Simulation summary

According to r2SCAN+D3(BJ), an isolated sheet of PtSe₄Zr (space group C2/m) (2L) has a calculated direct gap E_g,dir of 0.862 eV.
According to DFT (PBEsol), Mg₅Pd₂Sr (space group Immm) has an electronic density of states near the Fermi level (within about 0.2 eV) of 0.512 states/eV per atom.